Calculated properties

the aqueous cleavage of the Ga-As bond of Ga(OH)2(H2O)-AsH2 (a cluster model of GaAs) by HF, 1 further explicit water, etchant at 1 mol/L, a path on which the metal first binds the new group / DLPNO-CCSD(T)/CBS//B3LYP-D4 plus ωB97M-V/SMD solvation (remark: this method missed its lab check; the change with temperature is unreliable; the metal has fewer neighbors than in many solids, so may react far more easily than its film; the metal may hold too few waters; ωB97M-V's barriers on metals are below measured ones) / log10 of the Eyring rate constant per bond (s⁻¹) at 80 °C and 1 M etchant: 0.6
initially bare Si(100), with buckled dimers (p(2×2)), then modified (added HBr: 6.8 per nm²), recoil ejection of Br from the surface, kick along the outward normal to the Br atom, which has 1 Br-Si bond to the surface and is outermost, 1.18 nm² cell at 0 K / HSE06 on r2SCAN geometries (remark: the same calculation in r2SCAN missed its lab check on differences between elements' cohesive energies) / single-point removal energy of neutral Br with no geometry optimization: 3.77 eV
α-cristobalite SiO2(101), 4.9 Si-H nm⁻², O atom (in C5H9O2; bonded to H and C; donating an H bond to O) of reacted acetylacetone (enol) (turned into C5H9O2 (with H from the slab, on Si)), at a coverage of 0.61/nm² / HSE06 ΔSCF on r2SCAN+rVV10 geometries (remark: its lab check passed, but had no case like this; other products may be lower) / binding energy Eb of the oxygen 1s level with respect to the vacuum level of the surface without adsorbates (calibrated to one measured line): 538.04 eV / ΔBE(O 1s) vs. the substrate peak: 0.41 eV
rs-GaN with 8.33 cation% Zn and 8.33 cation% Sn, fully relaxed, single Ga40Zn4Sn4N48 SQS / HSE06 on r2SCAN+rVV10 geometries (remark: this method missed its lab check) / calculated band-gap energy (counting any defect levels): 1.88 eV
NbC (Fm-3m, No. 225), interstitial Cl, alternative low-energy site, Cl kicks out a host C atom and occupies its site, coordinated by 6 Nb and 13 C, 0.10 Å from the nearest ideal C position, with host C displaced off-lattice / RPBE on rescaled r2SCAN geometries (remark: not checked against measurements; the small cell strains the interstitial, raising its energy) / energy relative to the most stable r2SCAN site (Cl with 6 Nb and 6 C neighbors, host C displaced off the lattice sites) excluding zero-point energy: 0.08 eV
bilayer of a-Al2O3 on top of a-InGaZnO4, O vacancy with added 2 H (charge +4; 1.9 Å into the amorphous InGaZnO4 from the interface; nearest its centre are Ga at 1.2 Å, O at 1.3 Å and H at 1.5 Å) in a stack / PBEsol on HSE06 geometries (remark: atoms' shifts narrowly missed their lab check; one small model of the interface; includes a wider rearrangement of the stack; atoms move off their sites; the passivant doesn't stay bonded at the defect) / initial-state In 3d binding energy shift due to the defect, for a single atom 5.1 Å from the defect centre: 0.63 eV
La atom occupying an W site in amorphous W64B20N16, mean across local environments, one per site / PBEsol on r2SCAN geometries (remark: not checked against measurements; a learned potential made the glass) / formation energy of the substitutional atom, bulk La and W references: 1.66 eV
amorphous Ga2O3, Ga atom (bonded to 4 O; 3.32 Å from the defect) at interstitial H (charge -1; as a hydroxyl; nearest metals Ga at 2.5 Å, Ga at 2.5 Å, Ga at 2.7 Å, Ga at 3.2 Å and Ga at 3.2 Å) / HSE06 on r2SCAN geometries (remark: such values missed their lab check; a learned potential made the glass; metals trap two of the electrons) / ⁷¹Ga quadrupole coupling constant (C_Q): -12.0 MHz
BN (F-43m), C on B's site next to a vacancy of B, charge +1, spin 3/2, about Cs symmetry, nucleus: B with 4 N at 1.53 to 1.58 Å, 1.53 Å from the atom with the most spin, mean of 4 alike / DD-PBE0 on HSE06 geometries / ¹¹B isotropic HFCC: -6.21 MHz / dipolar hyperfine coupling T of ¹¹B (A∥ = a_iso + 2T): 1.07 MHz / CQ(¹¹B): 0.27 MHz / Voronoi spin population of the atom: -0.004 electrons
C-type Dy2O3, Mg incorporated on the Dy sublattice, 8a site, CN = 6 (O), d_avg = 2.28 Å / HSE06 (remark: the carriers may be the host's own; a charge may not be stable; the host's gap may be too narrow; not checked against measurements; 4f levels left out) / transition level ε(+/3+) measured from the VBM: 0.54 eV / transition level ε(+/3+) measured down from the CBM: 4.92 eV
amorphous mixed oxide of indium, gallium and zinc in the atomic proportions 5:1:6, O atom (bonded to 1 In, 1 Ga and 2 Zn; 2.41 Å from the defect) at an O vacancy with one H 2.7 Å away (charge -1; as H on metal; the missing O was bonded to 2 In and 2 Zn; the metals nearest to the vacant site are In at 1.7 Å, Zn at 1.9 Å, In at 2.0 Å, Zn at 2.7 Å and Ga at 3.6 Å) / LAK on r2SCAN geometries (remark: such values missed their lab check; a learned potential made the glass; it may ionize in a larger cell; metals trap two of the electrons, and in HSE06 such forms are almost never as stable as charge +1) / ¹⁷O NMR quadrupolar coupling parameter C_Q: 2.05 MHz
aqueous oxidation of the Si-Si bond of SiF3-SiH2PH2 (a cluster model of phosphorus-doped silicon) by peracetic acid, explicit solvation by 3 extra waters, 1 molar etchant, oxidation in more than one elementary step / LC-ωPBE-D3(BJ)/SMD//B3LYP-D4 (remark: this method missed its lab check) / activation free energy at 25 °C (largest rise from the reactants or any earlier minimum): 66.9 kJ mol⁻¹ / log10 of the Eyring rate constant per bond (s⁻¹) at 25 °C and 1 M etchant: 1.1
HfSiO4 (I41/amd), vanadium (V, which isn't a vacancy) on Hf's site, charge 0, spin 1/2, about D2d symmetry / HSE06 / combined contribution of all hafnium atoms to the net spin magnetisation: 0.00 electrons / combined contribution of all oxygen atoms to the net spin magnetisation: -0.06 electrons / combined contribution of all silicon atoms to the net spin magnetisation: 0.00 electrons / combined contribution of all vanadium atoms to the net spin magnetisation: 1.05 electrons
*MoOCl4 + *SiI3 → *MoOCl3 + *SiClI3 on Si-terminated Mo5Si3(110) / harmonic transition-state theory on RPBE//rev-vdW-DF2 (remark: a bond is so stretched that an adsorbate may be little more than its pieces; a much lower path may exist; the path's real top is probably higher; only an estimate, as no saddle converged) / lg(k_rev/s⁻¹) at 300 °C, site-normalised, unit coverages: -10.9
Sc-doped Σ13 (431)[-111] symmetric tilt grain boundary in bcc Mo, solute swapped for a Mo atom 3.5 Å from the plane of the boundary, one per 1.01 nm² of boundary area / r2SCAN (remark: this method missed its lab check) / segregation energy ΔE_seg from a bulk Mo substitutional site (negative if bound): 0.15 eV
amorphous indium gallium oxide with an atomic In:Ga ratio of 1:2, O atom (bonded to 2 Ga at 1.80 to 1.99 Å), quenched sample no. 5, free of defects / r2SCAN (remark: such values missed their lab check; a learned potential made the glass) / ¹⁷O NMR quadrupolar coupling parameter C_Q: 5.67 MHz / EFG tensor asymmetry: 0.59
polar orthorhombic HfO2 (Pca2_1, No. 29), pair made of F incorporated on the O sublattice and N incorporated on the O sublattice, charge +1, spin 1/2, on the O site with 3 Hf at a mean 2.10 Å and the O site with 3 Hf at a mean 2.10 Å, about C1 symmetry, nucleus: O with 4 Hf at 2.12 to 2.24 Å, 2.79 Å from the atom with the most spin / HSE06 (remark: the electron may be partly the host's own) / isotropic ¹⁷O HFCC: -9.64 MHz / anisotropic ¹⁷O hyperfine coupling constant b (A∥ = a + 2b): -4.02 MHz / e²qQ/h for ¹⁷O: -1.54 MHz / asymmetry parameter of the electric-field-gradient (EFG) tensor: 0.36 / Voronoi spin population of the atom: 0.024 electrons / s-orbital spin population in the atom's PAW sphere: 0.001 electrons
amorphous indium gallium oxide with an atomic In:Ga ratio of 2:1, O atom (bonded to 2 In and 1 Ga; 3.92 Å from the defect) at an O vacancy holding one H (charge +1; as H on metal; the missing O was bonded to 4 In; nearest metals In at 2.1 Å, In at 2.1 Å, In at 2.4 Å, In at 2.5 Å and Ga at 3.4 Å) / r2SCAN (remark: such values missed their lab check; a learned potential made the glass) / ¹⁷O NMR quadrupolar coupling parameter C_Q: 5.42 MHz / EFG tensor asymmetry: 0.05
reaction HI* → H* + I* on Al/Ir-terminated IrAl(110) precovered with 4.9 I per nm², surface cell area 1.02 nm² / optB88-vdW//rev-vdW-DF2 (remark: the same calculation in rev-vdW-DF2 missed its lab check on clean surfaces' barriers) / Ea from the adsorbed reactant: 0.16 eV / reverse barrier height, Eb,rev, from products at infinite separation on the surface: 1.20 eV
GaAs, pair made of Mg incorporated on the Ga sublattice and interstitial H, charge 0, Cs symmetry, local vibrational mode: the 4th highest of 5, mainly a stretch of As-Mg / r2SCAN (remark: the cell may be too small) / harmonic wavenumber: 362 cm-1 / harmonic frequency with ²⁶Mg replacing ²⁴Mg at the defect's Mg site: 351 cm-1
Cu2Al3 (P-3m1, No. 164), freestanding 0.61 nm (11-20) film, 3-layer slab / RPBE on rescaled r2SCAN geometries / N(EF): 0.293 states/(eV atom)
dissociation of adsorbed SiCl3 into SiCl2* and Cl* on Ni-terminated δ-Ni2Si(100) (lattice parameters b < a < c) bearing 13.4 Si atoms per nm², surface cell area 1.05 nm² / r2SCAN+rVV10//rev-vdW-DF2 (remark: not checked against measurements; the surface itself rearranges; the layer rearranges into a higher form than its reference, and a lower one may exist) / reaction energy with each species adsorbed separately: -1.03 eV
adsorbed P monomer on the clean (001) surface of beta-Mo2N / transition-state theory on RPBE with rev-vdW-DF2's prefactor (remark: the same calculation in r2SCAN+rVV10 missed its lab check on barriers) / surface-diffusion hop rate per path, lowest-barrier direction, 25 °C: 3.7e-23 s⁻¹ / surface-diffusion hop rate per path, lowest-barrier direction, 100 °C: 4.4e-16 s⁻¹ / surface-diffusion hop rate per path, lowest-barrier direction, 250 °C: 5.2e-08 s⁻¹ / surface-diffusion hop rate per path, lowest-barrier direction, 400 °C: 0.0015 s⁻¹
clean Si(001)-2×1, strained by +1.5% in its plane, neutral As atom on Si's site, 2.44 nm² supercell / r2SCAN+rVV10 (remark: a carrier lies partly on the slab's underside; its k-points omit Γ, so the gap may be too wide; the reference's carrier lies at the surface, so it depends on that one's depth) / calculated gap of the thin slab with its surface states (with As in the fourth atomic layer (between the dimer rows)): 0.11 eV / calculated gap of the thin slab with its surface states (with As in the fourth atomic layer (under a dimer row)): 0.19 eV
Ti diffusion along the coincidence interface of Ru(0001) with two sheets of graphene, 13:16 surface unit cell match, twist angle 13.9°, graphene strain -1% and -1% / r2SCAN+rVV10 (remark: the same calculation in r2SCAN missed its lab check; an idealized interface) / energy of substitutional Ti relative to the lowest-energy Ti configuration there: 0.00 eV / E(Ti_Ru + V_Ru pair) − E(most stable Ti state there): 1.10 eV
gaseous Ge(OH)(acac), name: (acetylacetonato)(hydroxo)germanium / G0W0@ωB97X-D3(BJ)//ωB97X-D3(BJ) / ionisation energy of occupied level 1, counted from the highest, degenerate levels grouped: 8.9 eV / ionisation energy of occupied level 2, counted from the highest, degenerate levels grouped: 9.2 eV / ionisation energy of occupied level 3, counted from the highest, degenerate levels grouped: 10.4 eV / ionisation energy of occupied level 4, counted from the highest, degenerate levels grouped: 10.9 eV / ionisation energy of occupied level 5, counted from the highest, degenerate levels grouped: 12.0 eV / ionisation energy of occupied level 6, counted from the highest, degenerate levels grouped: 13.0 eV
the aqueous equilibrium [Ce(C6H4O2)2(H2O)4]⁻ ⇌ [Ce(C6H4O2)2(OH)(H2O)]²⁻ + 2 H2O + H⁺, ligand, in any protonation state: catecholate / ωB97M-V/C-PCM//B3LYP-D4 with no outer waters and a literature proton hydration energy (remark: the same calculation in ωB97M-V/SMD missed its lab check) / acidity constant pK_a at 25 °C: 13.9
monoclinic ZrO2 (P21/c), Cl on O's site next to La on Zr's site, charge +2, on the O site with 3 Zr at 2.05 to 2.16 Å, atom: O with 1 Cl at 1.81 Å, 2 Zr at 2.20 to 2.27 Å and 1 La at 2.43 Å, 1.8 Å from the defect / HSE06 ΔSCF on r2SCAN geometries (remark: such values missed their lab check) / O 1s XPS chemical shift vs. the equivalent site in the defect-free crystal: 1.76 eV / O 1s binding energy minus its site-averaged value in the defect-free lattice: 1.51 eV
interstitial Ti in Si-rich a-SiN:H (13 at.% H), charge state +2, EF at midgap, averaged over the lowest-energy site of each cell / PBEsol on r2SCAN geometries (remark: not checked against measurements; the glass is a bond-switching model; this method may prefer other sites) / solution energy with respect to elemental bulk Ti: 1.52 eV / incorporation energy relative to an isolated Ti atom: -4.30 eV
anatase TiO2 with 2 In for Ti and 1 Mo for Ti in 16 formula units, lowest arrangement found, stress-free, space group C2, the ideal anatase cell's axes a ≤ b / r2SCAN+rVV10 (remark: not checked against measurements; functionals disagree on whether it's polar; includes local shifts around the defects) / avg. Ti polar shift ∥ a: 0.007 Å / polar displacement parallel to b averaged over titanium sites: 0.007 Å / average Ti polar off-centering along c: 0.000 Å
amorphous Ga-Zn oxide (Ga:Zn = 5:1), Ga atom (bonded to 4 O at 1.79 to 1.89 Å) (the lower in coupling of 2 such), defect-free, quenched sample 8 / r2SCAN (remark: such values missed their lab check; a learned potential made the glass; the sign means little, as η is near 1) / ⁷¹Ga quadrupole coupling constant (C_Q): -19.7 MHz / EFG tensor asymmetry: 0.92
formation of [Ge(C6H4NO2)(OH)3(H2O)] from [Ge(OH)4] and C6H5NO2 in aqueous solution, ligand, in any protonation state: picolinate / ωB97M-V/SMD//B3LYP-D4 with 12 explicit outer waters plus a DLPNO-CCSD(T) correction found without them (remark: not checked against measurements, and ωB97M-V/SMD's mean absolute error on binding constants is 2.5 log units) / logarithmic equilibrium constant log K at 25 °C: 1.0